| Crystal | Method | Remark | Result |
|---|---|---|---|
| tungsten disilicide/silicon(001) Schottky junction, with Ba segregated at the interface | r2SCAN with HSE06 band edges | this method failed its lab check | n-type Schottky barrier height 0.36 eV; p-type Schottky barrier height 0.76 eV |
| interface of MgSTe (Te content 12.5%) with ZnSeTe (Te content 18.75%), (001) orientation, at the in-plane lattice constant of GaAs | HSE06 with spin–orbit coupling | - | conduction band offset of ZnSe0.8125Te0.1875 with respect to MgS0.875Te0.125 -0.402 eV; valence band offset of MgS0.875Te0.125 with respect to ZnSe0.8125Te0.1875 -0.992 eV; calculated Eg(MgS0.875Te0.125) 3.401 eV; calculated Eg(ZnSe0.8125Te0.1875) 2.006 eV |
| 4H SiC(11-20) on I4/mmm Ba4As2O(001) | r2SCAN+rVV10 | - | work of separation 1.37 J/m2; d_min (film–substrate) 2.52 Å; interface dipole potential 2.45 eV |
| F-43m CdS(110) on I-42d CdGeAs2(110) | r2SCAN+rVV10 | not checked against measurements | valence band offset of CdS with respect to CdGeAs2 -1.20 eV; conduction band offset of CdS with respect to CdGeAs2 0.20 eV |